DFT results

crystal, case, theory, remark, "infrared intensity I⊥ (per cell, field perpendicular to the surface plane) [km/mol]"
"Si(100)-(2×1), with one OH and one H on each dimer, and every OH on the same side of the row", "band of the Si-H stretch of SiH bonded to three Si (one mode per cell) at the reacting site after the step O-H* + HfCl4 → O-HfCl3* + HCl, 1.2 nm² cell", rev-vdW-DF2, not checked against measurements; the product may have lower forms, 5.4
α-cristobalite SiO2(101) with 4.9 single silanols per nm², "band of the bend of OH bonded to Si (the 2nd highest in wavenumber of 3 such; one mode per cell) at the reacting site after the step O-H* + SiMe2(NMe2)2 → O-SiMe(NMe2)2* + CH4, 1.6 nm² cell", DFT (PBEsol), not checked against measurements; the product may have lower forms, 6.0